DFT results

According to r²SCAN+U, triclinic MnO(OH)·H2O (P1, No. 1) has a gain of the lowest order found, collinear or not, over the try's own of 21.3 meV per magnetic atom, a gain of a non-collinear order with the crystal held of 2.5 meV per magnetic atom, an angle between the nearest spins that lie on no one line of 98 °, a gain of a non-collinear order over the lowest collinear one of 2.6 meV per magnetic atom, a gain of a non-coplanar order over the lowest flat or collinear one of 0.0 meV per magnetic atom and a magnetisation with spins free to turn of 0.00 T.
At the r²SCAN+rVV10 level, CuFe2GeC2O4F12 (Pmna) shows a gain of the lowest order found, collinear or not, over the try's own of 8.8 meV per magnetic atom, a gain of a non-collinear order with the crystal held of 9.7 meV per magnetic atom, a gain of a non-collinear order over the lowest collinear one of 8.8 meV per magnetic atom, a gain of a non-coplanar order over the lowest flat or collinear one of 0.0 meV per magnetic atom and a lead of the lowest order, collinear or not, over parallel spins of 87 meV per magnetic atom.
At the r²SCAN+U level, monoclinic SrLaCuRuO6 (Pc, No. 7) shows a gain of the lowest order found, collinear or not, over the try's own of 0.0 meV per magnetic atom, a gain of a non-collinear order with the crystal held of 0.0 meV per magnetic atom, a gain of a non-collinear order over the lowest collinear one of 0.0 meV per magnetic atom, a gain of a non-coplanar order over the lowest flat or collinear one of 0.0 meV per magnetic atom, a lead of the lowest order, collinear or not, over parallel spins of 18 meV per magnetic atom and a magnetisation with spins free to turn of 0.00 T.
At the r²SCAN+U level, cubic SrMn3O4 (P-43m, No. 215) shows a gain of the lowest order found, collinear or not, over the try's own of 11.8 meV per magnetic atom, a gain of a non-collinear order with the crystal held of 13.1 meV per magnetic atom, an angle between the nearest spins that lie on no one line of 120 °, a gain of a non-collinear order over the lowest collinear one of 11.0 meV per magnetic atom, a gain of a non-coplanar order over the lowest flat or collinear one of 0.0 meV per magnetic atom and a lead of the lowest order, collinear or not, over parallel spins of 118 meV per magnetic atom.
At the r²SCAN+U level, cubic YCu6O8 (Fm-3m, No. 225) shows a gain of the lowest order found, collinear or not, over the try's own of 0.0 meV per magnetic atom, a gain of a non-collinear order with the crystal held of 0.0 meV per magnetic atom, a gain of a non-collinear order over the lowest collinear one of 0.0 meV per magnetic atom, a gain of a non-coplanar order over the lowest flat or collinear one of 0.0 meV per magnetic atom, a lead of the lowest order, collinear or not, over parallel spins of 29 meV per magnetic atom and a magnetisation with spins free to turn of 0.06 T.
According to r²SCAN+U, monoclinic Cu4Fe2O5 (Pc, No. 7) has a gain of the lowest order found, collinear or not, over the try's own of 13.7 meV per magnetic atom, a gain of a non-collinear order with the crystal held of 10.0 meV per magnetic atom, an angle between the nearest spins that lie on no one line of 120 °, a gain of a non-collinear order over the lowest collinear one of 13.7 meV per magnetic atom, a gain of a non-coplanar order over the lowest flat or collinear one of 0.0 meV per magnetic atom and a lead of the lowest order, collinear or not, over parallel spins of 178 meV per magnetic atom.
At the r²SCAN+U level, orthorhombic Li3MnAl2NbO7 (Pca21, No. 29) shows a gain of the lowest order found, collinear or not, over the try's own of 0.0 meV per magnetic atom, a gain of a non-collinear order with the crystal held of 0.0 meV per magnetic atom, a gain of a non-collinear order over the lowest collinear one of 0.0 meV per magnetic atom, a gain of a non-coplanar order over the lowest flat or collinear one of 0.0 meV per magnetic atom, a lead of the lowest order, collinear or not, over parallel spins of 388 meV per magnetic atom and a magnetisation with spins free to turn of 0.00 T.
At the r2SCAN meta-GGA level, hexagonal YMnO3 (P63cm, No. 185) shows a gain of the lowest order found, collinear or not, over the try's own of 5.5 meV per magnetic atom, a gain of a non-collinear order with the crystal held of 5.5 meV per magnetic atom, an angle between the nearest spins that lie on no one line of 120 °, a gain of a non-collinear order over the lowest collinear one of 5.5 meV per magnetic atom, a gain of a non-coplanar order over the lowest flat or collinear one of 0.0 meV per magnetic atom and a lead of the lowest order, collinear or not, over parallel spins of 45 meV per magnetic atom.
According to r²SCAN+U, monoclinic Fe2W3O12 (Pc, No. 7) has a gain of the lowest order found, collinear or not, over the try's own of 12.4 meV per magnetic atom, a gain of a non-collinear order with the crystal held of 9.9 meV per magnetic atom, an angle between the nearest spins that lie on no one line of 90 °, a gain of a non-collinear order over the lowest collinear one of 12.4 meV per magnetic atom, a gain of a non-coplanar order over the lowest flat or collinear one of 0.0 meV per magnetic atom and a lead of the lowest order, collinear or not, over parallel spins of 186 meV per magnetic atom.
According to r²SCAN+U, monoclinic BaFe6As4O20 (Pm, No. 6) has a gain of the lowest order found, collinear or not, over the try's own of 13.8 meV per magnetic atom, a gain of a non-collinear order with the crystal held of 11.8 meV per magnetic atom, a gain of a non-collinear order over the lowest collinear one of 13.8 meV per magnetic atom, a gain of a non-coplanar order over the lowest flat or collinear one of 0.0 meV per magnetic atom and a lead of the lowest order, collinear or not, over parallel spins of 184 meV per magnetic atom.
According to r²SCAN+U, triclinic Cu2FeRh3O7 (P-1, No. 2) has a gain of the lowest order found, collinear or not, over the try's own of 0.0 meV per magnetic atom, a gain of a non-collinear order with the crystal held of 0.0 meV per magnetic atom, a gain of a non-collinear order over the lowest collinear one of 0.0 meV per magnetic atom, a gain of a non-coplanar order over the lowest flat or collinear one of 0.0 meV per magnetic atom, a lead of the lowest order, collinear or not, over parallel spins of 144 meV per magnetic atom and a magnetisation with spins free to turn of 0.00 T.
At the r²SCAN+U level, hexagonal CuMnSc2O5 (P-6m2, No. 187) shows a gain of the lowest order found, collinear or not, over the try's own of 11.0 meV per magnetic atom, a gain of a non-collinear order with the crystal held of 11.1 meV per magnetic atom, an angle between the nearest spins that lie on no one line of 120 °, a gain of a non-collinear order over the lowest collinear one of 10.9 meV per magnetic atom, a gain of a non-coplanar order over the lowest flat or collinear one of 0.0 meV per magnetic atom and a magnetisation with spins free to turn of 0.00 T.
According to r²SCAN+U, cubic BaFe6O10 (F23, No. 196) has a gain of the lowest order found, collinear or not, over the try's own of 11.6 meV per magnetic atom, a gain of a non-collinear order with the crystal held of 15.6 meV per magnetic atom, an angle between the nearest spins that lie on no one line of 132 °, a gain of a non-collinear order over the lowest collinear one of 11.6 meV per magnetic atom, a gain of a non-coplanar order over the lowest flat or collinear one of 3.9 meV per magnetic atom and a lead of the lowest order, collinear or not, over parallel spins of 275 meV per magnetic atom.
According to r²SCAN+U, rhombohedral SrBiMnFeO6 (R3, No. 146) has a gain of the lowest order found, collinear or not, over the try's own of 0.0 meV per magnetic atom, a gain of a non-collinear order with the crystal held of 0.0 meV per magnetic atom, a gain of a non-collinear order over the lowest collinear one of 0.0 meV per magnetic atom, a gain of a non-coplanar order over the lowest flat or collinear one of 0.0 meV per magnetic atom, a lead of the lowest order, collinear or not, over parallel spins of 0.0 meV per magnetic atom and a magnetisation with spins free to turn of 0.80 T.
According to r²SCAN+U+rVV10, hexagonal FeInO3 has a gain of the lowest order found, collinear or not, over the try's own of 12.4 meV per magnetic atom, a gain of a non-collinear order with the crystal held of 16.4 meV per magnetic atom, an angle between the nearest spins that lie on no one line of 120 °, a gain of a non-collinear order over the lowest collinear one of 12.4 meV per magnetic atom, a gain of a non-coplanar order over the lowest flat or collinear one of 0.0 meV per magnetic atom and a lead of the lowest order, collinear or not, over parallel spins of 207 meV per magnetic atom.
According to r²SCAN+U, triclinic Ni2MoO6 (P1, No. 1) has a gain of the lowest order found, collinear or not, over the try's own of 0.0 meV per magnetic atom, a gain of a non-collinear order with the crystal held of 0.0 meV per magnetic atom, a gain of a non-collinear order over the lowest collinear one of 0.0 meV per magnetic atom, a gain of a non-coplanar order over the lowest flat or collinear one of 0.0 meV per magnetic atom, a lead of the lowest order, collinear or not, over parallel spins of 16 meV per magnetic atom and a magnetisation with spins free to turn of 0.23 T.
At the r²SCAN+U level, monoclinic Fe2MoO5 (P21/m, No. 11) shows a gain of the lowest order found, collinear or not, over the try's own of 16.2 meV per magnetic atom, a gain of a non-collinear order with the crystal held of 12.8 meV per magnetic atom, an angle between the nearest spins that lie on no one line of 6 °, a gain of a non-collinear order over the lowest collinear one of 10.5 meV per magnetic atom, a gain of a non-coplanar order over the lowest flat or collinear one of 0.0 meV per magnetic atom and a lead of the lowest order, collinear or not, over parallel spins of 237 meV per magnetic atom.
According to r2SCAN meta-GGA, orthorhombic Mg2CrO4 (Pbcm, No. 57) has a gain of the lowest order found, collinear or not, over the try's own of 0.0 meV per magnetic atom, a gain of a non-collinear order with the crystal held of 0.0 meV per magnetic atom, a gain of a non-collinear order over the lowest collinear one of 0.0 meV per magnetic atom, a gain of a non-coplanar order over the lowest flat or collinear one of 0.0 meV per magnetic atom, a magnetisation with spins free to turn of 0.00 T and a net moment per magnetic atom with spins free to turn of 0.00 μB.
According to r²SCAN+U, hexagonal CuFeRh2O5 (P-6m2, No. 187) has a gain of the lowest order found, collinear or not, over the try's own of 19.2 meV per magnetic atom, a gain of a non-collinear order with the crystal held of 23.8 meV per magnetic atom, an angle between the nearest spins that lie on no one line of 120 °, a gain of a non-collinear order over the lowest collinear one of 19.2 meV per magnetic atom, a gain of a non-coplanar order over the lowest flat or collinear one of 0.0 meV per magnetic atom and a magnetisation with spins free to turn of 0.00 T.